DFT results

DFT (PBEsol) gives Hf2ZrMo3N6 [P-62m] a ΔH_f of -1.12 eV per atom. BEEF-vdW predicts that TiMoS4 [Cm] has a ΔH_f of -1.02 eV per atom. SevenNet-l3i5 (machine-learned potential) predicts that La2Sc4As2S [Cm] has a ΔH_f of -1.03 eV per atom. PET-MAD-S 1.6 (machine-learned potential) predicts that BeZn3Se3S [R3m] has a ΔH_f of -0.92 eV per atom. DFT (r2SCAN) gives Ni2CuAl4 [R-3m] a ΔH_f of -0.49 eV per atom. hybrid DFT (HSE06) gives Pd3Au2Al [Cmmm] a ΔH_f of -0.57 eV per atom. hybrid DFT (HSE06) predicts that RhCu2Al3 [P4/mmm] (remark: doubtful: it includes the strain energy of another functional's geometry) has a ΔH_f of -0.58 eV per atom. MS-PBEl predicts that La3RhPt2Sn3 [P-62m] (remark: doubtful: it includes the strain energy of another functional's geometry) has a ΔH_f of -1.11 eV per atom. DFT (r2SCAN) gives Cs2SrGe2Se4 [C2/m] a ΔH_f of -1.15 eV per atom. hybrid DFT (HSE06) gives RhCu5 [R32] (remark: doubtful: it includes the strain energy of another functional's geometry) a ΔH_f of 0.02 eV per atom. AM05 predicts that Pd9Sn2Bi [P4/mmm] (remark: doubtful: it includes the strain energy of another functional's geometry) has a ΔH_f of -0.45 eV per atom. rMS-RPBEl gives RuCo2Cu [I-4m2] (remark: doubtful: it includes the strain energy of another functional's geometry) a ΔH_f of 0.18 eV per atom. DFT (PBEsol) gives Ag6TeO6 [R-3] a ΔH_f of -0.37 eV per atom. DFT (PBEsol) predicts that AuCoS2 [R-3m] has a ΔH_f of -0.42 eV per atom. r²SCAN+D3(BJ)-ATM predicts that Ta2Te3 [C2/m] (remark: doubtful: it includes the strain energy of another functional's geometry) has a ΔH_f of -0.41 eV per atom. DFT (PBEsol) predicts that TaNbPd [P4/nmm] has a ΔH_f of -0.27 eV per atom. SG4 gives Na2ScSbSe4 [P2/m] a ΔH_f of -1.08 eV per atom. DFT (r2SCAN) predicts that BaMnFeAs2 [I-4m2] has a ΔH_f of -0.69 eV per atom. PET-OMAD-S+D3(BJ) (machine-learned potential) predicts that Ca3Mg6Sb2PAs3 [P31m] has a ΔH_f of -0.88 eV per atom. SevenNet-l3i5 (machine-learned potential) predicts that CaInGe [P6_3/mmc] has a ΔH_f of -0.42 eV per atom. DFT (LDA) predicts that Pb2HgSnSe4 [P2/m] (remark: doubtful: it includes the strain energy of another functional's geometry) has a ΔH_f of -0.38 eV per atom. DFT (LDA) gives Sc2SiSe [R-3m] (remark: doubtful: it includes the strain energy of another functional's geometry) a ΔH_f of -1.23 eV per atom. hybrid DFT (HSE06) gives HfNb7Al2C6 [P3m1] (remark: doubtful: it includes the strain energy of another functional's geometry) a ΔH_f of -0.74 eV per atom. DFT (PBEsol) gives InFeTa2O8 [Cm] a ΔH_f of -2.28 eV per atom. SevenNet-l3i5 (machine-learned potential) gives AgCu5 [Cmmm] a ΔH_f of 0.06 eV per atom. DFT (PBEsol) gives Nb2Ir9Rh [P4/mmm] a ΔH_f of -0.38 eV per atom. PET-OMAD-S (machine-learned potential) gives Ti5Se4 [I4/m] a ΔH_f of -1.15 eV per atom. PET-OMat-S (machine-learned potential) gives Mo2Mn3Co [R-3m] a ΔH_f of -0.08 eV per atom. PET-OMat-S (machine-learned potential) gives Hf5Fe4Al [P4/mmm] a ΔH_f of -0.31 eV per atom. PET-OMAD-S (machine-learned potential) gives GaAl3AsP2Bi [Cm] a ΔH_f of -0.26 eV per atom. SevenNet-l3i5 (machine-learned potential) predicts that BaCrS3 [P6_3/mmc] has a ΔH_f of -1.21 eV per atom. r²SCAN+SOC predicts that TaRuRhGa [I-4m2] has a ΔH_f of -0.63 eV per atom.